Computed values

formula & system & theory & remark & result \\
\hline
clean Al(100) surface after addition of 12.6 F/nm² & recoil ejection of AlF from the surface, kick along the outward normal to the group AlF as a whole with ligands that it shared with its neighbours, which has 5 Al-F, 2 Al-Al and 1 F-Al bonds to the surface and whose Al lies 1.16 Å below the highest atom, 1.27 nm² cell at 0 K, one trajectory after a recoil of 13.35 eV & r²SCAN molecular dynamics & - & largest displacement in the slab (as the AlF comes clear) 1.44 Å \\
HF-modified (5.5 nm⁻²) reconstructed a-SiO$_{2}$ surface with free OH & recoil ejection of HF from the surface, non-covalently held HF, kicked as one body along the outward normal with 1.144 eV, F depth 2.78 Å from the topmost atom, 1.45 nm² cell, 0 K, one trajectory & r²SCAN molecular dynamics & may be off, as the trajectory didn't conserve energy well; a learned potential made the glass & largest displacement in the slab (as the HF comes clear) 0.60 Å \\
zinc-blende ZnS(110), with one H2S for each top Zn, a third of them split into SH and H & recoil ejection of Zn(SH) from the surface, individual trajectory after a 10.83 eV surface-normal kick toward the vacuum on Zn(SH) as a whole, linked to the slab by 3 Zn–S bonds, its Zn located 2.71 Å below the uppermost atom, 1.22 nm² cell at 0 K & r²SCAN molecular dynamics & - & largest displacement in the slab (as the Zn(SH) comes clear) 3.11 Å \\
MgO(100) with 2 F substituted for each O at 11.4 per nm², from the bare surface & recoil ejection of MgF4 from the surface, MgF$_{4}$ kicked as a unit along the outward surface normal, shared ligands included, bound by 1 Mg-F and 7 F-Mg bonds, Mg 0.45 Å below the topmost atom, 1.41 nm² supercell, T = 0 K, one 23.88 eV recoil trajectory & r²SCAN molecular dynamics & the fragment may still share charge with the slab where its flight was stopped & largest displacement in the slab (as the MgF4 comes clear) 1.08 Å \\
β-Si$_{3}$N$_{4}$(0001) with 6.0 NH$_{2}$ and 6.0 NH per nm², after adding 1.3 HF per nm² & recoil ejection of NH3 from the surface, non-covalently held NH$_{3}$, kicked as one body along the outward normal with 0.4487 eV, N depth 0.64 Å from the topmost atom, 1.50 nm² cell, 0 K, one trajectory & r²SCAN molecular dynamics & may be off, as the trajectory didn't conserve energy well & largest displacement in the slab (as the NH3 comes clear) 0.19 Å \\